First-principles data

Task: estimate the r²SCAN result for the (001) surface of Li2CuPSe4 (I-4, no. 82) (remark: may be polar).
Answer: specific surface energy 0.8 J/m2

Q: What does r2SCAN+rVV10 give for Mg4Te2SeS (I-42m, no. 121)?
A: The modulus of rigidity is 16 GPa and the modulus of elasticity is 42 GPa.

Task: estimate the r²SCAN result for Ta4Co8Ga3Al (I4/mmm, no. 139).
Answer: Fermi velocity (RMS average) 4.95 10⁵ m/s, a-axis plasma frequency 3.05 eV, ωp (E ∥ b) 3.05 eV and plasma frequency ωp along c 2.99 eV

Task: estimate the r2SCAN+U result for Mg2Ni2Ta2O9 (P-3c1, no. 165).
Answer: modulus of rigidity 83 GPa and modulus of elasticity 215 GPa

Q: What does r²SCAN give for KLaCu2Sb2S6 (Pmn2_1, no. 31)?
A: The computed band gap Eg is 1.1 eV.

Q: What does r²SCAN give for Ba2FeWO8 (I-4, no. 82)?
A: The modulus of rigidity is 23 GPa and the modulus of elasticity is 61 GPa.

Q: What does HSE06 give for Ag2CdGeSe4 (Pc, no. 7)?
A: The computed minimum direct energy gap is 1.27 eV.

Task: estimate the r2SCAN+U result for SrCaCo(PO4)2 (P-1, no. 2).
Answer: crystal density 3.81 g/cm3 and energy above the convex hull of competing phases 18 meV atom⁻¹

Q: What does r²SCAN give for RbLiO2 (Pnma)?
A: The net magnetization is 0.0 Bohr magnetons per atom.

Q: What does r²SCAN give for the (0001) surface of TlGe52Bi (R3m, no. 160)?
A: The specific surface energy is 1.1 J/m2.

Q: What does r2SCAN+rVV10 give for NaTb2Mg2Nb3B12 (P-6m2, no. 187) (remark: 4f moments left out)?
A: The net magnetization is 0.0 Bohr magnetons per atom.

Q: What does PBEsol give for RbNaDy2O4 (P63/mmc)?
A: The formation energy per atom is -2.8 eV atom⁻¹.